DFT results

formula; system; method; remark; result
subsurface N_i in W(110); energetically most favourable site 2.15–4.3 Å into the slab, at 1.8 N atoms per square nanometre; r2SCAN+rVV10 on rescaled rev-vdW-DF2 geometries; the same calculation in rev-vdW-DF2 missed its lab check on pure metals; "E_abs = E(host + N) − E(host) − [E(NH₃, gas) − 3/2 E(H₂, gas)] 2.28 eV; relative energy vs. surface N 3.38 eV"
C at a subsurface interstitial site of the Al/Ni-terminated NiAl(110) surface; energetically most favourable site 2.15–4.3 Å into the slab, at 1.4 C atoms per square nanometre; RPBE on rescaled rev-vdW-DF2 geometries; "the same calculation in rev-vdW-DF2 missed its lab check on pure metals; a whole plane shifted sideways, so it may depend on the slab's size"; "carbon absorption energy from CH₄ gas with release of 2 H₂ to the gas phase (positive = endothermic) 4.10 eV; relative energy vs. surface C 1.70 eV"
F at a subsurface interstitial site of the Ni/Si-terminated NiSi(111) surface; axes b < a < c, 1.3 F atoms/nm², most stable site up to 2.15 Å deep; BEEF-vdW on rescaled rev-vdW-DF2 geometries; "the same calculation in rev-vdW-DF2 missed its lab check on pure metals; a host atom moved far off its site; metastable, as a structure with a displaced host atom lies lower"; "reaction energy for HF(g) → F(absorbed) + ½ H₂(g) (negative if exothermic) 1.76 eV; relative energy vs. surface F 3.56 eV"
subsurface O_i in Al₃Ti(110) (Al termination); 1.4 O/nm², most stable site at depth ≤ 2.15 Å; BEEF-vdW on rescaled rev-vdW-DF2 geometries; the same calculation in rev-vdW-DF2 missed its lab check on pure metals; "O absorption energy relative to H₂O(g) − H₂(g) (negative if exothermic) -0.30 eV; relative energy vs. surface O 1.58 eV"
subsurface interstitial F under the Al-terminated γ-TiAl(110) surface; indices of the four-atom cell, 1.5 F atoms/nm², most stable site up to 2.15 Å deep; rev-vdW-DF2; this method missed its lab check on pure metals; "reaction energy for HF(g) → F(absorbed) + ½ H₂(g) (negative if exothermic) 0.55 eV; relative energy vs. surface F 2.12 eV"
subsurface interstitial N under the Cu(111) surface; 2.0 N atoms/nm², most stable site up to 2.15 Å deep; rev-vdW-DF2; this method missed its lab check on pure metals; "E_abs = E(host + N) − E(host) − [E(NH₃, gas) − 3/2 E(H₂, gas)] 2.48 eV; relative energy vs. surface N 0.28 eV"
interstitial C in the subsurface of Al-terminated θ-CuAl₂(001); energetically most favourable site 2.15–4.3 Å into the slab, at 1.4 C atoms per square nanometre; rev-vdW-DF2; this method missed its lab check on pure metals; "carbon absorption energy from CH₄ gas with release of 2 H₂ to the gas phase (positive = endothermic) 2.47 eV; relative energy vs. surface C 0.38 eV"
subsurface boron occupying an interstitial position in Si-terminated tetragonal MoSi₂(112); energetically most favourable site 2.15–4.3 Å into the slab, at 1.2 B atoms per square nanometre; BEEF-vdW on rescaled rev-vdW-DF2 geometries; the same calculation in rev-vdW-DF2 missed its lab check on pure metals; "E_abs = E(host + B) − E(host) − [E(BH₃, gas) − 3/2 E(H₂, gas)] -0.20 eV; relative energy vs. surface B -0.45 eV"
subsurface N_i in Rh(100); 1.7 N/nm², most stable site at depth ≤ 2.15 Å; RPBE on rescaled rev-vdW-DF2 geometries; the same calculation in rev-vdW-DF2 missed its lab check on pure metals; "E_abs = E(host + N) − E(host) − [E(NH₃, gas) − 3/2 E(H₂, gas)] 2.21 eV; relative energy vs. surface N 1.50 eV"
subsurface H_i in Ru(101̄0); energetically most favourable site 2.15–4.3 Å into the slab, at 1.4 H atoms per square nanometre; RPBE on rescaled rev-vdW-DF2 geometries; the same calculation in rev-vdW-DF2 missed its lab check on pure metals; "dissociative absorption energy of gaseous H₂ per H atom (negative for exothermic uptake) 0.47 eV; relative energy vs. surface H 0.90 eV"
subsurface interstitial O under the Ir(111) surface; 1.7 O atoms/nm², most stable site up to 2.15 Å deep; BEEF-vdW on rescaled rev-vdW-DF2 geometries; the same calculation in rev-vdW-DF2 missed its lab check on pure metals; "O absorption energy relative to H₂O(g) − H₂(g) (negative if exothermic) 3.51 eV; relative energy vs. surface O 2.89 eV"
subsurface interstitial H under the Ni-terminated δ-Ni2Si(100) surface; axes b < a < c, 1.9 H atoms/nm², most stable site 2.15 to 4.3 Å deep; r2SCAN+rVV10 on rescaled rev-vdW-DF2 geometries; "the same calculation in rev-vdW-DF2 missed its lab check on pure metals; the clean slab may be magnetic"; dissociative absorption energy of gaseous H₂ per H atom (negative for exothermic uptake) 0.84 eV
F at a subsurface interstitial site of the Al/Ir-terminated IrAl(110) surface; energetically most favourable site 2.15–4.3 Å into the slab, at 2.0 F atoms per square nanometre; RPBE on rescaled rev-vdW-DF2 geometries; the same calculation in rev-vdW-DF2 missed its lab check on pure metals; reaction energy for HF(g) → F(absorbed) + ½ H₂(g) (negative if exothermic) 4.97 eV
subsurface hydrogen occupying an interstitial position in Si-terminated tetragonal WSi₂(112); energetically most favourable site 2.15–4.3 Å into the slab, at 1.2 H atoms per square nanometre; rev-vdW-DF2; this method missed its lab check on pure metals; "dissociative absorption energy of gaseous H₂ per H atom (negative for exothermic uptake) 0.99 eV; relative energy vs. surface H 1.61 eV"
subsurface O_i in NbSi₂(101̄2) (Si termination); energetically most favourable site 2.15–4.3 Å into the slab, at 1.0 O atoms per square nanometre; r2SCAN+rVV10 on rescaled rev-vdW-DF2 geometries; the same calculation in rev-vdW-DF2 missed its lab check on pure metals; "O absorption energy relative to H₂O(g) − H₂(g) (negative if exothermic) 1.27 eV; relative energy vs. surface O 2.86 eV"
subsurface O_i in Ta(110); energetically most favourable site 2.15–4.3 Å into the slab, at 1.6 O atoms per square nanometre; r2SCAN+rVV10 on rescaled rev-vdW-DF2 geometries; the same calculation in rev-vdW-DF2 missed its lab check on pure metals; "O absorption energy relative to H₂O(g) − H₂(g) (negative if exothermic) -1.78 eV; relative energy vs. surface O 1.20 eV"
subsurface O_i in Pt(111); 2.1 O/nm², most stable site at depth ≤ 2.15 Å; RPBE on rescaled rev-vdW-DF2 geometries; the same calculation in rev-vdW-DF2 missed its lab check on pure metals; "O absorption energy relative to H₂O(g) − H₂(g) (negative if exothermic) 4.07 eV; relative energy vs. surface O 2.64 eV"
subsurface interstitial O under the Si-terminated MnP-type RhSi(011) surface; axes b < a < c, 1.3 O atoms/nm², most stable site 2.15 to 4.3 Å deep; rev-vdW-DF2; "this method missed its lab check on pure metals; a whole plane shifted sideways, so it may depend on the slab's size"; "O absorption energy relative to H₂O(g) − H₂(g) (negative if exothermic) 2.07 eV; relative energy vs. surface O 1.95 eV"
subsurface interstitial H under the Co/Si-terminated CoSi2(110) surface; 1.2 H atoms/nm², most stable site up to 2.15 Å deep; rev-vdW-DF2; this method missed its lab check on pure metals; "dissociative absorption energy of gaseous H₂ per H atom (negative for exothermic uptake) 0.76 eV; relative energy vs. surface H 1.00 eV"
subsurface O_i in IrSi(011) (Si termination); axes b < a < c, 1.3 O atoms/nm², most stable site up to 2.15 Å deep; RPBE on rescaled rev-vdW-DF2 geometries; the same calculation in rev-vdW-DF2 missed its lab check on pure metals; "O absorption energy relative to H₂O(g) − H₂(g) (negative if exothermic) 2.37 eV; relative energy vs. surface O 1.99 eV"
subsurface Cl_i in RuAl(100) (Al termination); energetically most favourable site 2.15–4.3 Å into the slab, at 1.4 Cl atoms per square nanometre; rev-vdW-DF2; this method missed its lab check on pure metals; "reaction energy for HCl(g) → Cl(absorbed) + ½ H₂(g) (negative if exothermic) 5.35 eV; relative energy vs. surface Cl 7.34 eV"
subsurface O_i in TaSi₂(101̄2) (Si termination); energetically most favourable site 2.15–4.3 Å into the slab, at 1.0 O atoms per square nanometre; RPBE on rescaled rev-vdW-DF2 geometries; the same calculation in rev-vdW-DF2 missed its lab check on pure metals; "O absorption energy relative to H₂O(g) − H₂(g) (negative if exothermic) 2.11 eV; relative energy vs. surface O 3.20 eV"
subsurface N_i in Al(111); 2.0 N/nm², most stable site at depth ≤ 2.15 Å; r2SCAN+rVV10 on rescaled rev-vdW-DF2 geometries; the same calculation in rev-vdW-DF2 missed its lab check on pure metals; "E_abs = E(host + N) − E(host) − [E(NH₃, gas) − 3/2 E(H₂, gas)] -0.11 eV; relative energy vs. surface N 0.16 eV"